Computed values

At the AM05 level, Tl2BiAsCl8 [Immm] (remark: doubtful: the cell and its end members may not have kept one structure) shows an energy of mixing from TlBiCl4 and TlAsCl4 in the Cmmm structure of 0.286 meV/atom.